DFT results

B3LYP-D4/C-PCM gives the fourth transition state in the aqueous cleavage of the Zr-O bond of Zr(OH)3-OZr(OH)3 (a cluster model of ZrO2) by two HF (3 further explicit waters, etchant at 1 mol/L, its parts already together, a path on which the metal first binds the new group; at this point: 2 H transfers) a Zr-O distance (bond to the leaving group) of 2.304 Å and a magnitude of the imaginary frequency of 666 cm-1.

B3LYP-D4/C-PCM predicts that the first intermediate in the aqueous cleavage of the Zr-O bond of Zr(OH)F2-OZr(OH)3 (a cluster model of ZrO2) by H3PO4 (3 further explicit waters, etchant at 1 mol/L, a path on which the metal first binds the new group; at this point: with the bond whole and a new group other than water on the metal) has a Zr-O distance (bond to the leaving group) of 1.951 Å.